First-principles data

1. B at the coincidence interface of Ir(111) with bcc Ta(110), one solute atom per 0.77 nm², matched at 6:5 surface cells, rotated by 19.5°, Ta strained by 0.8% and -1.3%: RPBE (remark: the same calculation in r2SCAN missed its lab check; an idealized interface, with no sites tried inside the Ta; the conductor would break within itself first) change in Griffith work of interfacial separation per solute atom (Rice-Wang, negative if embrittling), solute on the tantalum fracture surface -0.37 eV